Calculated properties

Crystal	Space group	System	Theory	Remark	Substitution energy [eV]
TaPd2	Immm	Cd substituting for Ta, 1 in 9	r²SCAN	-	0.95
NaCl-type scandium monosulfide	-	Ba_Sc defect, 1 out of 16	MACE-MPA-0 (machine-learned potential)	-	2.05
β-Ga2Se3	Cc	Bi substituting for Se (site 2 of 3), 1 in 30	LDA	doubtful: it includes the strain energy of another functional's geometry	1.76
Ag2FeSiS4	Pc	In substituting for Si, 1 in 4	SevenNet-0 (machine-learned potential)	-	0.44
MgGa2Se2Te2	P1	Ca substituting for Mg, 1 in 5	r²SCAN	-	-0.96
Ca2 In1 Rh4 Sb3	C222, no. 21	Bi_Sb defect (4-fold site), 1 out of 9	AM05	doubtful: it includes the strain energy of another functional's geometry	0.82
InGaAl2P4	Pmm2	Ru substituting for Ga, 1 in 4	HSE	doubtful: it includes the strain energy of another functional's geometry	1.88
GeBiTe3	P-31m	Pb substituting for Bi, 1 in 6	HSE06+D3(BJ)	doubtful: it includes the strain energy of another functional's geometry	0.07
In7N6As	P1	S substituting for N (site 3 of 6), 1 in 12	GGA-PBEsol	-	-0.60
ordered Ti5Ge1.5Si1.5	P-62m, no. 189	Al_Si defect, 1 out of 6	HSE	-	1.39
Ge3 La1 Ni1	I4mm, no. 107	Si_Ge defect (5-fold site), 1 out of 15	optB86b-vdW	doubtful: it includes the strain energy of another functional's geometry	0.02
Ca3Pt8In	Cm	Sc substituting for Ca (next to 4 Ca and 12 Pt), 1 in 9	vdW-DF3-opt2	doubtful: it includes the strain energy of another functional's geometry	0.29
Na3WO4Cl	P4/nmm	P substituting for O, 1 in 16	GGA-PBEsol	-	5.84
Cu2ZnGeTe4	I-4	Nb substituting for Cu (site 2 of 2), 1 in 8	LDA	doubtful: it includes the strain energy of another functional's geometry	1.71
As2 Ga7 N2 P3	P1, no. 1	C_N defect (site 2 of 2), 1 out of 4	r²SCAN	doubtful	1.72
As5 In6 Sb1	P-1, no. 2	Se_As defect (site 2 of 3), 1 out of 10	r2SCAN+D3(BJ)	-	-1.06
C1 La1 O1	C2/m, no. 12	B_C defect, 1 out of 8	LDA	doubtful: it includes the strain energy of another functional's geometry	2.28
Al1 Co2 Ir2 Mg1 Ti2	P-4m2, no. 115	Zn_Al defect, 1 out of 4	r2SCAN+rVV10	doubtful: it includes the strain energy of another functional's geometry	1.45
Ge1 Sb2 Se2 Te2	Cm, no. 8	S_Te defect (next to 3 Ge and 3 Sb), 1 out of 12	MACE-MPA-0 (machine-learned potential)	doubtful: it includes the strain energy of another functional's geometry	0.00
Co1 Na1 Ni2 O6	C2/m, no. 12	N_O defect (site 1 of 2), 1 out of 30	r²SCAN	-	3.51
Pd6CuAs	C2/m	Zn substituting for Cu, 1 in 4	HSE	-	-0.85
La4 Lu1 O9 Sc1	Cm, no. 8	N_O defect (site 1 of 9), 1 out of 18	GGA-PBEsol	-	5.27
La2 O6 Sn1 Sr1	R3, no. 146	Ce_La defect (site 2 of 2), 1 out of 8	PET-OMat-S+D3(BJ) (machine-learned potential)	-	0.22
PdNiGe	P4/nmm	Ga substituting for Ni, 1 in 8	HSE	-	2.12
In6Al2P5Sb3	Pm	Ru substituting for In (site 5 of 6), 1 in 12	PET-OMat-S (machine-learned potential)	-	1.71
Al1 As3 Ga3 N1	Pmm2, no. 25	Cd_Ga defect (site 3 of 3), 1 out of 12	GGA-PBEsol	-	0.70
Al1 N6 Sc4 Y1	Pm, no. 6	Sn_Sc defect (site 4 of 4), 1 out of 16	r²SCAN	-	5.26
ZrTa2AlC2	P63/mmc	Nb substituting for Zr, 1 in 8	GGA-PBEsol	-	0.61
As2 Ga7 P2 Sb3	P1, no. 1	Al_Ga defect (next to 4 Sb), 1 out of 14	r2SCAN+D3(BJ)	-	0.02
Al2 Y3 Zn1	P4/mmm, no. 123	Ga_Al defect, 1 out of 8	HSE	doubtful: it includes the strain energy of another functional's geometry	-0.30
Al1 Rh9 V2	P4/mmm, no. 123	Zn_Al defect, 1 out of 4	HSE	-	1.68
Cu1 Ni1 Zr4	I422, no. 97	Nb_Zr defect, 1 out of 16	HSE	doubtful: the cells may differ in a second way, such as a distortion that only some of them made, so their differences needn't come from the stated change	0.33